DFT results

| compound | symmetry | case | method | remark | Hf-177 isotropic HFCC [MHz] | ¹⁷⁷Hf anisotropic hyperfine parameter b (A∥ = a + 2b) [MHz] |
|---|---|---|---|---|---|---|
| monoclinic HfO2 | P2_1/c | Ca_{Hf}-Zr_{Hf} associate, charge -1, spin 1/2, about C1 symmetry, nucleus: Hf with 7 O at 1.97 to 2.27 Å, 2.12 Å from the atom with the most spin | PBEsol on HSE06 geometries | this charge is never the stable one; the isotropic part lacks core polarization | -14.8 | 2.24 |
| HfZrO4 | Pc | W on Hf's site next to interstitial H, polar orthorhombic phase, Hf and Zr in alternate (001) planes, charge +1, spin 1, about C1 symmetry, nucleus: Hf with 7 O at 2.04 to 2.24 Å, 3.42 Å from the atom with the most spin | r2SCAN on HSE06 geometries | hardly checked against measurements for such a metal; the isotropic part lacks core polarization | 9.31 | 0.39 |